First-principles data

Task: estimate the MACE-MPA-0 (machine-learned potential) result for RbCsH4P2O8 [Pm, no. 6] (remark: doubtful: the cell and its end members may not have kept one structure).
Answer: energy of mixing from CsH2PO4 and RbH2PO4 in the P21/m structure 1.704 meV/atom